DFT results

crystal & space group & method & energy of formation [eV/atom] \\
\hline
MnFeCo4Pd2Ni8 & Fmmm & DFT (PBEsol) & 0.02 \\